According to DFT (r2SCAN), the (010) surface of MnPd2 (space group Pnma) has a vacuum work function of 4.48 eV.
At the r2SCAN+rVV10 level, the (01-18) surface plane of BiSc3Te2 (space group R-3m, no. 166) shows a vacuum work function of 3.44 eV.
According to DFT (r2SCAN), the (001) surface plane of ZrCo2Si2 (space group I4/mmm, no. 139) (spin polarisation off) has a vacuum work function of 3.45 eV.
According to DFT (r2SCAN), the (10-12) surface of NiAs-type AlP (space group P63/mmc) has a vacuum work function of 4.77 eV.
According to DFT (r2SCAN), the (111) surface plane of La2Cu2Ag (space group Cmmm, no. 65) has a vacuum work function of 3.01 eV.
At the DFT (r2SCAN) level, the (10-1) surface plane of Au2CdSn (space group P21/m, no. 11) shows a vacuum work function of 4.29 eV.
According to DFT (r2SCAN), the (100) surface plane of Fe2Co3Ge (space group Immm, no. 71) has a vacuum work function of 4.77 eV.
According to DFT (r2SCAN), the (015) surface plane of Ca2Rh3P3 (space group Immm, no. 71) has a vacuum work function of 3.95 eV.